Computed values

gas-phase dissociation GaMe2(nBu)⁻ → GaMe(nBu) + CH3⁻
functional: ωB97M-V//ωB97X-D3(BJ)
remark: not checked against measurements; the ion is at best metastable
D(0 K): 3.06 eV

magnesium- and zirconium-codoped wurtzite AlN, with 12.5% and 12.5% of cation sites occupied, respectively, fully relaxed, single Al36Mg6Zr6N48 SQS, single domain
functional: DFT-PBEsol
remark: not checked against measurements
elastic tensor component C11: 308 GPa
elastic tensor component C12: 140 GPa
elastic tensor component C13: 119 GPa
elastic tensor component C33: 223 GPa
elastic tensor component C44: 97 GPa

a 3-layer stack of WSe2 in AbA BcB CaC stacking, sites lettered from the bottom, anions in capitals, doped by two symmetric gates, carriers at 300 K, atoms held fixed
functional: r2SCAN+rVV10
remark: not checked against measurements; rough if the carriers fill a light pocket
Fermi level measured upward from the valence band edge for a 2D hole concentration of 3×10¹³ cm⁻²: -70 meV
Fermi level measured upward from the valence band edge for a 2D hole concentration of 1×10¹³ cm⁻²: -12 meV
Fermi level measured upward from the valence band edge for a 2D hole concentration of 0.3×10¹³ cm⁻²: 29 meV
EF relative to the CBM (ns = 0.3×10¹³ cm⁻²): -68 meV
EF relative to the CBM (ns = 1×10¹³ cm⁻²): -34 meV
EF relative to the CBM (ns = 3×10¹³ cm⁻²): -1 meV

clean TiN(100), reaction [C4H7O]* + MoO2Cl2 → Cl* + [C4H7O]MoO2Cl* at a full inhibitor layer of butanal (bound by butanal → C4H7O* + ½ H2; 5.6 per nm²), 1.78 nm² supercell
functional: r2SCAN+rVV10
remark: not checked against measurements
ΔE, separated reactants → adsorbed products: -1.61 eV

TiBr4 on clean Cu(111), undissociated, 1.14 molecules/nm²
functional: r2SCAN+rVV10
shortest Ti-Cu bond length between adsorbate and surface: 2.32 Å
shortest Br-Cu bond length between adsorbate and surface: 2.53 Å
largest change in Br–Ti bond distance upon adsorption: 0.242 Å

anatase TiO2 with 1 Ca for Ti and 1 O vacancy in 8 formula units, lowest arrangement found, stress-free
functional: HSE06 on r2SCAN+rVV10 geometries
remark: the same calculation in r2SCAN+rVV10 missed its lab check; the anatase cell is probably only metastable; these methods wrongly put other TiO2 phases below rutile
E − E_rutile: -100.5 meV per formula unit

clean wurtzite ZnO(10-10) surface, etch step COF2(g) → COF (on 1 O and 1 Zn) + F (on 2 Zn) (COF2 breaking its C-F bond), 1.34 nm² surface cell
functional: r2SCAN+rVV10
remark: the saddle covers only a later part of the step
change in surface-normal dipole per cell at the TS vs. the pre-reaction surface (outward positive): -0.31 e Å

Si-O bond breaking by aqueous H3PO4 etchant in a SiF3-OB(OH)2 cluster model of BSG (borosilicate glass), 3 added explicit waters, c(etchant) = 1 mol/L, along the associative path
functional: ωB97M-V/C-PCM//B3LYP-D4
remark: this method missed its lab check
G(product complex) − G(separated reactants) at 25 °C: 23.7 kJ mol⁻¹

SiH3N(CH3)2 adsorbed on the N(CH3)2-precovered Si-terminated CoSi2(111) surface (3.6 N(CH3)2/nm²), surface cell area 1.12 nm²
functional: RPBE//rev-vdW-DF2
remark: the same calculation in rev-vdW-DF2 missed its lab check on clean surfaces; it binds differently on the clean surface
E_ads − E_ads(clean surface), positive if weaker: 0.30 eV

gas-phase dissociative ionization e⁻ + ZnEt(SMe) → Zn(SMe) + C2H5⁺ + 2 e⁻
functional: ωB97M-V//ωB97X-D3(BJ)
remark: not checked against measurements
thermochemical reaction threshold ΔE(0 K): 10.83 eV

gas-phase dissociative electron attachment e⁻ + AlH2(OSiMe3) → AlH(OSiMe3)⁻ + H
functional: CCSD(T)//ωB97X-D3(BJ)
remark: not checked against measurements
thermochemical reaction threshold ΔE(0 K): 2.31 eV

NH2 on an initially clean (100) surface of Si0.5Ge0.5 with tilted (buckled) dimers in a p(2×2) arrangement, undissociated, 0.82 molecules/nm²
functional: rev-vdW-DF2//r2SCAN+rVV10
remark: the same calculation in r2SCAN+rVV10 missed its lab check; one random arrangement of the alloy
adsorbate binding energy Eb (more negative = stronger binding): -3.43 eV